We ran r²SCAN+U on Al₂V₃Mo₇O₁₈ in #1 and found that its volume is 10.9 Å3/atom.

When CsTlF2 in R-3m is calculated with HSE06, the theoretical E_gap is 4.62 eV.